GGA-PBEsol gives Co5Pd2Pt2 (#12) a density of 13.23 g/cm³, a mean distance to the nearest neighbour of 2.484 Å, a lattice constant a of 10.96 Å, a lattice constant b of 3.736 Å, a lattice constant c of 5.801 Å and a β of the conventional cell of 108.5 °.
HSE gives Tl5Br4I (C2/m) (remark: doubtful) a mean electron effective mass of 0.31 m_e.